With PBE, we obtain for Ni<sub>2</sub>LaP<sub>2</sub> (I4/mmm, no. 139) a ΔH<sub>f</sub> of -1.01 eV/atom.
Calculations on Th4Mn6Ge4C3 (C2/m) with r2SCAN yield a ΔH<sub>f</sub> of -0.50 eV/atom.
With r2SCAN, we obtain for Cr<sub>2</sub>NaH<sub>5</sub> (I4mm, no. 107) a ΔH<sub>f</sub> of 0.26 eV/atom.
With r2SCAN, we obtain for VBaNa<sub>2</sub>Te<sub>4</sub> (P-42<sub>1</sub>c, no. 114) a ΔH<sub>f</sub> of -1.06 eV/atom.
With r²SCAN+U, we obtain for RuMn<sub>2</sub>Ba<sub>3</sub>O<sub>9</sub> (R3m, no. 160) a ΔH<sub>f</sub> of -2.39 eV/atom.
Calculations on orthorhombic MnDyO<sub>3</sub> with r2SCAN yield a ΔH<sub>f</sub> of -3.06 eV/atom.
Calculations on Cu<sub>3</sub>LiS<sub>2</sub> (Ibam, no. 72) with r²SCANh yield a ΔH<sub>f</sub> of -0.56 eV/atom.
With r2SCAN, we obtain for Li2SiO3 (Cmc21) a ΔH<sub>f</sub> of -2.73 eV/atom. Measurements on Li2SiO3 (Cmc21) find a formation enthalpy of -1649.5 kJ/mol (orthorhombic, 298.15 K).
Calculations on Fe2WO6 (Pbcn) with r²SCAN+U yield a ΔH<sub>f</sub> of -1.91 eV/atom.
Calculations on Na2HgSnS4 (I-42m) with r2SCAN yield a ΔH<sub>f</sub> of -0.78 eV/atom.
With r2SCAN, we obtain for Nb<sub>3</sub>Hf<sub>2</sub>BC<sub>4</sub> (Cmcm, no. 63) a ΔH<sub>f</sub> of -0.85 eV/atom.
Calculations on GaRu<sub>3</sub>Th<sub>2</sub> (R-3m, no. 166) with r2SCAN yield a ΔH<sub>f</sub> of -0.49 eV/atom.
Calculations on Ga<sub>2</sub>BeTi<sub>6</sub> (P-62m, no. 189) with r2SCAN yield a ΔH<sub>f</sub> of -0.30 eV/atom.
With r²SCAN+rVV10, we obtain for NaZn4Sb3 (P63/mmc) a ΔH<sub>f</sub> of -0.13 eV/atom.
With r2SCAN, we obtain for Bi<sub>2</sub>Co<sub>2</sub>Cs (I4/mmm, no. 139) a ΔH<sub>f</sub> of 0.11 eV/atom.
Calculations on IrTe (P6<sub>3</sub>/mmc, no. 194) with PBE yield a ΔH<sub>f</sub> of 0.10 eV/atom.
With r²SCAN+rVV10, we obtain for BaGe7P12 (R-3) a ΔH<sub>f</sub> of -0.23 eV/atom.
Calculations on SnAlHo (Cmcm, no. 63) with r2SCAN yield a ΔH<sub>f</sub> of -0.54 eV/atom.
Calculations on CsSmCdTe3 (Cmcm) with r2SCAN yield a ΔH<sub>f</sub> of -1.33 eV/atom.
Calculations on YLaO<sub>2</sub>I<sub>2</sub> (P2<sub>1</sub>/m, no. 11) with HSE06+D3 yield a ΔH<sub>f</sub> of -2.99 eV/atom.
With r²SCAN+rVV10, we obtain for Cr<sub>3</sub>Te<sub>4</sub> (R-3m, no. 166) a ΔH<sub>f</sub> of -0.40 eV/atom.
With r2SCAN, we obtain for Cr<sub>2</sub>GdB<sub>6</sub> (Immm, no. 71) a ΔH<sub>f</sub> of -0.54 eV/atom.
Calculations on Pb<sub>2</sub>O<sub>3</sub> (P6<sub>3</sub>, no. 173) with r2SCAN yield a ΔH<sub>f</sub> of -0.93 eV/atom. Experimentally, Pb2O3 (P21/c) has a formation enthalpy of -491.7 kJ/mol, or -1.019 eV/atom (298 K).
With r²SCAN+rVV10, we obtain for YLuCl<sub>6</sub> (C2, no. 5) a ΔH<sub>f</sub> of -2.65 eV/atom.
With r2SCAN, we obtain for Tl<sub>5</sub>Sm<sub>3</sub> (Cmmm, no. 65) a ΔH<sub>f</sub> of -0.43 eV/atom.
Calculations on KRu4P4 (Cmmm) (no spin) with r²SCAN+rVV10 yield a ΔH<sub>f</sub> of -0.50 eV/atom.
Calculations on SrAu2S2 (I41/amd) with r²SCAN+rVV10 yield a ΔH<sub>f</sub> of -1.02 eV/atom.
With PBE, we obtain for In<sub>2</sub>IrRh (P4/mmm, no. 123) a ΔH<sub>f</sub> of -0.21 eV/atom.
With r2SCAN, we obtain for La5FePb3 (P63/mcm) a ΔH<sub>f</sub> of -0.52 eV/atom.
With r2SCAN, we obtain for WLaN<sub>3</sub> (R3m, no. 160) a ΔH<sub>f</sub> of -1.17 eV/atom.
Calculations on Ni4CuAl3 (R-3m) with PBE yield a ΔH<sub>f</sub> of -0.52 eV/atom.
With r2SCAN, we obtain for Rb2TaNbO6 (P4mm) a ΔH<sub>f</sub> of -2.77 eV/atom.